Crystal, Space group, System, Functional, Average DOS within approximately ±0.4 eV of the Fermi level [states/eV per atom]
MoAl5, "P6322, #182", "In substituting for Al (InAl) (site 2 of 3), substituted fraction x = 1/30", HISS, 0.145